OsPt2 [Immm], (051) surface by DFT-r2SCAN -> surface energy per unit area 2.11 J/m^2
CuBe4AlO6 [P6_3/mmc, #194], (11-20) slab by r2SCAN+U -> surface energy per unit area 1.57 J/m^2
CaCl2 [Pa-3, #205], (100) slab by DFT-r2SCAN (remark: perhaps lowered by a distortion) -> surface energy per unit area 0.32 J/m^2
Cs2Li2CuGaSe4 [C222, #21], (031) slab by DFT-r2SCAN -> surface energy per unit area 0.37 J/m^2
AsSBr [P2_1/c, #14], (100) slab by r2SCAN+rVV10 -> surface energy per unit area 0.19 J/m^2
BaLa2Te4 [I-42d, #122], (100) slab by r2SCAN+rVV10 -> surface energy per unit area 0.66 J/m^2
RbAlGeO4 [P31c], (10-13) surface by DFT-r2SCAN (remark: may be polar) -> surface energy per unit area 1.48 J/m^2
Ti2W [P-3m1, #164], (0001) slab by DFT-r2SCAN -> surface energy per unit area 2.25 J/m^2